formula, system, functional, remark, result
diamond (Fd-3m) with Al on 0.781% of the C sites (1.4×10²¹ cm⁻³), "periodic array of neutral dopants, at the undoped r2SCAN lattice", r²SCAN, -, average linear lattice strain if the cell were allowed to relax 0.474 %; dopant lattice expansion coefficient β = (Δa/a)/N 3.42 Å3
Mg diffusion along the Σ7 (321)[-111] symmetric tilt grain boundary in fcc Al, -, RPBE, the same calculation in r2SCAN missed its lab check, "segregation energy, E_seg, with respect to the most stable bulk site in Al (negative for attraction) -0.33 eV"